Calculated properties

Ti(NH$_{2}$)I$_{2}$/TiN(100) with mixed N/Ti termination
functional: rev-vdW-DF2
N-H bond length within the adsorbate: 1.02 Å